Calculated properties

KTlSeS (Ima2)
functional: r²SCAN
static dielectric constant: 11.4

NaAgO₂ (C2/c)
functional: r²SCAN+D3(BJ)
static dielectric constant: 7.4

MgSc2SiO6 (R-3)
functional: PBEsol
static dielectric constant: 15.7

Cu2Al2S3O (Pm)
functional: r²SCAN
static dielectric constant: 13.0

HgGaAlS3Se (P1), -3% biaxial strain in the (010) plane, other dimensions held
functional: PBEsol
static dielectric constant: 11.1

NaLuPo₂ (R3̄m)
functional: r²SCAN
static dielectric constant: 15.5

CaAuF₅ (P1̄), +1% biaxial strain in the (001) plane
functional: PBEsol
static dielectric constant: 5.5

SrLaAgSe₃ (C2/m)
functional: r²SCAN
static dielectric constant: 15.8

Na₂ClBr (R3̄m)
functional: PBEsol
static dielectric constant: 6.3

In₂GaAl₃As₆ (P31m)
functional: PBEsol
remark: doubtful
static dielectric constant: 13.6

yttrium selenide fluoride (YSeF) (C2/m)
functional: PBEsol
static dielectric constant: 16.6

Mg₂Zn₂SSe₃ (P3m1), -1% uniaxial strain along [11-20]
functional: PBEsol
static dielectric constant: 8.7

YSbO₃ (R3m)
functional: PBEsol
static dielectric constant: 8.8

Na₂Al₂SSe₃ (C2)
functional: PBEsol
static dielectric constant: 8.4

Cu₃VS₃Se (R3m), -0.75% uniaxial strain along [11-20]
functional: r²SCAN
static dielectric constant: 7.5

CaZn₅O₆ (P31m)
functional: PBEsol
remark: doubtful
static dielectric constant: 9.7